Calculated properties

At the scalar-relativistic LDA level, an isolated pair of neutral B and Tl atoms (lowest electronic state found, relative to the separate atoms) (remark: not checked against measurements; lacks spin-orbit coupling, which matters here) shows an interaction energy (1.4 Å apart) of 7.201 eV, an interaction energy (1.5 Å apart) of 3.641 eV, an interaction energy (1.6 Å apart) of 1.279 eV, an interaction energy (1.8 Å apart) of -1.243 eV and an interaction energy (2 Å apart) of -2.168 eV.

At the r2SCAN level, rock-salt TiN [Fm-3m] (r2SCAN structure) shows a product ρλ of resistivity and mean free path (constant mean free path) of 6.01 ×10⁻¹⁶ Ω m².

According to rev-vdW-DF2//r2SCAN+rVV10, the reaction Ru(tmm)(CO)3 → Ru(tmm)(CO)2* + CO (Ru(tmm)(CO)3 = tricarbonyl(trimethylenemethane)ruthenium) at a full inhibitor layer of aniline (bound by aniline + OH* → C6H6N* + H2O; 4.5 per nm²) on amorphous Al2O3 with 7.2 OH per nm² (1.11 nm² cell) (remark: not checked against measurements; a surface atom is drawn up, over an unknown barrier; from a constrained structure, not a true saddle; one patch of a glass that a learned potential made; the slab has a lower form) has a transition-state energy (relative to the separated reactants) of 6.18 eV, an activation barrier (from the adsorbed state) of 6.60 eV and a shift of the transition-state energy by the inhibitor (inhibited less uninhibited surface, each at its best site) of 5.30 eV.

According to rev-vdW-DF2//r2SCAN+rVV10, the reaction Cd(CH3)* + F* + Al(CH3)3(g) → Cd(CH3)2* + AlF(CH3)2(g) at a top Cd atom (originally bonded to 7 F) on CdF2 surface with (111) orientation (1.50 nm^2 surface supercell) (remark: not checked against measurements; a state may be metastable) has a reaction energy of the ligand's uptake of 0.53 eV.

At the r2SCAN level, a Mo substitutional on Ga (MoGa) in GaAl7N8 [Cm, monoclinic] (alloy with ordered site occupancies) shows a distance from the Mo atom to its nearest neighbour, N (charge +3) of 1.88 Å, a displacement of the Mo atom from the lattice site (charge +3) of 0.04 Å, a distance from the Mo atom to its nearest neighbour, N (charge +2) of 1.91 Å, a displacement of the Mo atom from the lattice site (charge +2) of 0.09 Å, a distance from the Mo atom to its nearest neighbour, N (charge +1) of 1.99 Å and a displacement of the Mo atom from the lattice site (charge +1) of 0.15 Å.

At the HSE06 on r2SCAN geometries level, an O atom (bonded to 3 Ga at 1.90 to 1.96 Å) in In-Ga-O in the amorphous phase (In:Ga at. ratio 1:1) (defect-free, melt-quenched sample 2) (remark: such values missed their lab check; a learned potential made the glass) shows a quadrupole coupling C_Q of ¹⁷O of 4.58 MHz.

According to r2SCAN-D4//ωB97X-D3(BJ), the gas-phase dissociative electron attachment e⁻ + ZrCp(NH2)2 → Zr(NH2)2 + Cp⁻ (remark: not checked against measurements; a ground state's spin is unsure) has a thermochemical threshold energy at 0 K of 2.74 eV.

At the HSE06 ΔSCF on r2SCAN+rVV10 geometries level, a C atom (in C6H15InN; bonded to 3 H and N; one of 2 alike) of reacted (3-dimethylaminopropyl)dimethylindium (split into C6H15InN (on O) and CH3 (on In)) on clean surface of InGaZnO4 in the amorphous phase (adsorption density 0.86 nm⁻²) (remark: its lab check passed, but had no case like this; one small patch, and a learned potential made the glass; other products may be lower) shows a core-level C 1s binding energy (from the vacuum level of the adsorbate-free surface, calibrated to one measured line) of 291.75 eV.

At the rev-vdW-DF2 level, the band of the bend of GeH bonded to Ge and two Si (4 modes per cell) on Si0.5Ge0.5(100), with OH on each dimer's Si and H on its Ge, on alternate sides of the row (1.2 nm² cell) (remark: one random arrangement of the alloy) shows a harmonic wavenumber (intensity-weighted mean) of 533 cm-1.

At the HSE06 level, Cl on O's site in amorphous Ga-Zn oxide (Ga:Zn = 1:2) (at an O site originally bonded to Zn at 1.90 Å, Zn at 1.92 Å, Zn at 1.95 Å, Zn at 2.04 Å, Fermi level at the conduction band minimum, against ½Cl2 and ½O2) (remark: a learned potential made the glass; not checked against measurements; one site in one model) shows a formation energy (charge -1) of 2.63 eV.

At the r2SCAN + dilute-defect thermodynamics level, a Hf-on-Al antisite (HfAl) in HfAl [Cmcm, orthorhombic] (remark: not checked against measurements) shows an effective formation energy at low temperature (stoichiometric crystal) of 1.33 eV.

At the ωB97M-V/SMD//B3LYP-D4 level, the first TS in the Ge-Si bond-breaking reaction of OH⁻(aq) with the SiGe model cluster Ge(SiH3)2F-SiH3 (3 further explicit waters, etchant at 1 mol/L, associative path; at this point: Ge-O forms and 2 H transfers) shows a Ge-Si Wiberg bond order (bond to the leaving group) of 0.97, an intrinsic atomic orbital charge on the central Ge of 0.37 e, an intrinsic atomic orbital charge on the leaving Si of 0.44 e and a Ge-O Wiberg bond order (forming bond) of 0.12.